slab model of the monoclinic ZrO$_2$ (001) surface (P21/c, free-standing, 6 cation layers), 2×1 surface cell, unpassivated surfaces, 1 Ba_Zr and 1 V_O per 54 Å² supercell, dopants in the central layers of the slab by r2SCAN on r2SCAN+rVV10 geometries (remark: not checked against measurements; the doped film is only metastable) -> Ba solution energy with rock-salt BaO as the Ba source and monoclinic ZrO$_2$ as the sink 1.456 eV per Ba, absolute change on doping in the vacuum-level difference between the two faces 0.63 eV